Simulation summary

DFT (PBEsol) gives ordered NiGe0.5Si0.5 (Pmc2_1) (-1.2% biaxial strain in the (001) plane) a longest Ni bond length in the first coordination shell of 2.733 angstrom and a relative change in the (001) interplanar spacing of 1.479 %.

LAK predicts that Ti6CN5 (C2/m) has a N(E) within ~0.4 eV of E_F of 0.351 states/eV per atom.

rVV10 gives trigonal elemental selenium (+1% biaxial strain in the (0001) plane) a CBM effective mass of 0.14 m_0.

DFT (r2SCAN) gives α-dilithium oxide (remark: doubtful) a hole effective mass m_h* harmonically averaged over directions of 1.418 m_0.

PET-OMat-S (machine-learned potential) predicts that CdSnCs2I6 (P4/m) has a V/N of 46.2 Å³ per atom.

DFT (r2SCAN) predicts that a two-dimensional structure of Sn3HfS8 has an E_vac − E_CBM of 5.77 eV.

DFT (LDA) gives GaAlP2 (P3m1) an elastic Debye temperature θ_D of 480.2 K.

DFT (PBE) predicts that GaBaGeH (P3m1) has a softest optical mode frequency at q = 0 (negative if unstable) of 96.42 1/cm.

vdW-DF-cx predicts that ordered MoS1.5Se0.5 (Cm) has a V/N of 18.2 Å³ per atom.

PBE+D3(BJ) gives platinum disulphide (PtS2) (P-3m1) (+1.6% biaxial strain in the (0001) plane, other dimensions held) a mean nearest-neighbor separation of 2.410 angstrom, a smallest first-neighbour distance of platinum of 2.410 angstrom and a longest Pt bond length in the first coordination shell of 2.410 angstrom.

DFT (PBE) gives FeBi2YO6 (R3) a density of 7.494 g/cm³, a mean nearest-neighbor separation of 2.135 angstrom, an a of 5.846 angstrom, a lattice constant c of 14.79 angstrom and an average distance from the Y site to its 6 nearest neighbors of 2.277 angstrom.

hybrid DFT (HSE06) gives a two-dimensional structure of MnClI (remark: not the ground state) a net magnetic moment μ of 1.67 μ_B/atom.

DFT (r2SCAN) gives ordered Sc0.5Al0.5N (P3m1) (on the lattice of InAlN2) a calculated bandgap of 3.28 eV.

DFT (PBEsol) gives PtHf3Si4 (Pm) a N(E) within ~0.2 eV of E_F of 0.347 states/eV per atom.

DFT (PBEsol) predicts that YSc2In2N5 (R-3m) has a V/N of 12.3 Å³ per atom.

PW91 predicts that ordered HgS0.5Te0.5 (P3m1) has a calculated bandgap of 0.00 eV.

DFT (r2SCAN) predicts that ScGaO3 (C2/m) (on the lattice of GaAlO3) has a calculated bandgap of 4.80 eV.

DFT (PBE) gives Sc3AlO6 (R3) (+3% uniaxial strain along [0001], other dimensions held) (remark: doubtful) a hole effective mass m_h* harmonically averaged over directions of 2.267 m_0.

DFT (r2SCAN) gives AlInSc2O6 (P-6m2) a heat of formation of -3.10 eV/atom.

MACE-MPA-0 (machine-learned potential) predicts that Pd3AgCu2Sn2 (Pm) (+1.6% biaxial strain in the (001) plane, other dimensions held) has a strain energy per atom of 5.478 meV/atom and a ⟨σ_∥⟩ (tension positive) of 3.181 GPa.

GFN1-xTB (tight binding) gives hcp Rh (P63/mmc) a softest optical mode frequency at q = 0 (negative if unstable) of 93.09 1/cm.

r2SCAN+rVV10 predicts that Ge2C3 (R3m) (-1.5% biaxial strain in the (0001) plane) has a relative change in the (0001) interplanar spacing of -0.086 %.

DFT (PBEsol) predicts that Ti2CaBaO6 (P4/mmm) (+1.5% biaxial strain in the (001) plane) (remark: doubtful) has a strain energy per atom of 5.812 meV/atom.

PBE+D3(BJ) gives TiSnNbS6 (P3m1) (+1% uniaxial strain along [11-20]) a N(E) within ~0.2 eV of E_F of 0.303 states/eV per atom, a strain energy per atom of 0.773 meV/atom and a uniaxial stress σ (positive in tension) of 1.355 GPa.

r2SCAN+D3(BJ) gives SnZnO2 (P4mm) (at 1 GPa) a V/N of 16.1 Å³ per atom.

BLYP gives TiSi2TaC4 (P3m1) (remark: doubtful: it includes the strain energy of another functional's geometry) a heat of formation of -0.16 eV/atom.

GW (G0W0@LDA) predicts that magnesium titanium trioxide (MgTiO3) (R3m) has a calculated bandgap of 3.68 eV. As measured, MgTiO3 (geikielite, R-3) has a band gap of 3.7 eV.

PET-OMat-S (machine-learned potential) gives Fe2Pd (Fmmm) a shear modulus (VRH average) of 20.11 GPa, an isotropic Young's modulus in the Voigt–Reuss–Hill (VRH) scheme of 57.77 GPa, a Poisson's ratio (Voigt–Reuss–Hill average) of 0.436, a polycrystalline longitudinal elastic wave velocity v_l of 4.404 km s⁻¹, a polycrystalline shear wave velocity of 1.484 km s⁻¹ and an elastic Debye temperature θ_D of 212.6 K.

MACE-MPA-0+D3(BJ) (machine-learned potential) gives Sn3PtS5Se3 (Pm) a V/N of 22.5 Å³ per atom.

optB88-vdW gives ordered TiS1.25Se0.75 (P3m1) a N(E) within ~0.4 eV of E_F of 0.367 states/eV per atom.

DFT (r2SCAN) gives Zn4SnSiO8 (F-43m) (+2.4% shear strain between [110] and [001]) a strain energy per atom of 1.381 meV/atom and a shear stress σ_s of 1.733 GPa.

DFT (PBE) predicts that C14 Co3Mo2Si has a calculated band gap on the k-point mesh, which may exceed the true gap (0 if below 0.1 eV) of 0.00 eV.